Crystal, Space group, System, Theory, Remark, Atomic volume [Å^3/atom]
Mn2RuBi3O9, "C2/m, no. 12", -, PBEsol, -, 12.0
CoMnF6, "R-3, no. 148", -, r²SCAN+rVV10, -, 11.1
RuSc6Se2, "P-62m, no. 189", under 3 GPa, PBEsol, -, 18.7
Cu3Au2Ca2, "C2/m, no. 12", -2.4% axial strain in the [001] direction, r2SCAN, -, 18.7
PtPd4Se, "C2/m, no. 12", -, PBEsol, -, 15.0
Gd2Rh3Al, R-3m, at 7.5 GPa, PBEsol, -, 16.7
Mn4Ta2GeSi, "P4/mmm, no. 123", -, BEEF-vdW, doubtful, 13.1
ordered TiTa0.5Nb2.5, "P42/mmc, no. 131", -, N12, -, 17.4